r2SCAN+rVV10 run on ZrCoGe in Pnma, #62, (010) slab, 3.9 Å thick finished: N(E) within ~0.2 eV of E_F = 0.934 states/eV per atom
r2SCAN meta-GGA run on NbMo in P4/nmm, #129, (100) slab, 6.8 Å thick finished: N(E) within ~0.2 eV of E_F = 1.033 states/eV per atom
r2SCAN+SOC run on BaYZn2Ge2 in P-3m1, (11-20) surface, 4.2 Å film finished: N(E) within ~0.2 eV of E_F = 0.845 states/eV per atom
DFT-LDA run on Zr3Cu4Al2 in C2/m finished: N(E) within ~0.2 eV of E_F = 0.883 states/eV per atom
DFT (PBEsol) run on YRhSb in F-43m, #216, (110) slab, 6.9 Å thick finished: N(E) within ~0.2 eV of E_F = 0.851 states/eV per atom
DFT-LDA run on HfIn2 in Cmmm, #65, (010) slab, 20.2 Å thick finished: N(E) within ~0.2 eV of E_F = 0.418 states/eV per atom
MS-PBEl run on Sc4FeGa, (010)-cut slab, with a thickness of about 12 Å, orientation given in the ordered crystal's own axes finished: N(E) within ~0.2 eV of E_F = 0.971 states/eV per atom
rev-vdW-DF2 run on Pd5SnSe2 in I4/mmm, #139, 2D slab, 1-layer-thick film (remark: doubtful) finished: N(E) within ~0.2 eV of E_F = 0.485 states/eV per atom
MVS run on RhPt8Pd2 in C2/m, #12, (100) slab, 13.6 Å thick finished: N(E) within ~0.2 eV of E_F = 1.606 states/eV per atom
DFT (PBEsol) run on Y2PdGe2 in P4/mbm, (100) surface, 6.8 Å film (remark: doubtful) finished: N(E) within ~0.2 eV of E_F = 0.711 states/eV per atom
HISS run on HfAuN, (010) film, about 10 Å thick (on the ordered crystal's own axes), with Cu for the outermost Au (remark: doubtful) finished: N(E) within ~0.2 eV of E_F = 0.173 states/eV per atom
DFT (PBEsol) run on TiIn in Pmma, #51, (001) slab, 10.2 Å thick finished: N(E) within ~0.2 eV of E_F = 1.498 states/eV per atom
HSE06 hybrid DFT run on MAX-phase Hf2AlC, (11-20) slab, 6.5 Å thick finished: N(E) within ~0.2 eV of E_F = 0.454 states/eV per atom
DFT (PBEsol) run on Fe4Co3PtNi2 in Amm2, #38 finished: N(E) within ~0.2 eV of E_F = 1.034 states/eV per atom, spin polarisation near the Fermi level = -35.36 %, arithmetic mean of the Voigt and Reuss shear moduli = 92.68 GPa, Hill Young's modulus E_H = 241.6 GPa, highest spin magnetic moment among all atomic sites = 2.712 μB, ν_VRH = 0.303
DFT-LDA run on Cu2InSn in Pmmn, (001) surface, 21.3 Å film finished: N(E) within ~0.2 eV of E_F = 0.383 states/eV per atom
DFT (PBEsol) run on Y3Ge2Si2 in C2/m, #12, (001) slab, 13.4 Å thick finished: N(E) within ~0.2 eV of E_F = 0.462 states/eV per atom